Simulation summary

Within HSE06 on r2SCAN geometries, an O atom (bonded to 2 In and 1 Zn at 1.99 to 2.05 Å) in amorphous InGaZnO4 with a low mass density of 5.24 g cm⁻³ (pristine, quenched model 1) (remark: such values missed their lab check; a learned potential made the glass) is found to have a ¹⁷O NMR quadrupolar coupling parameter C_Q of 5.25 MHz.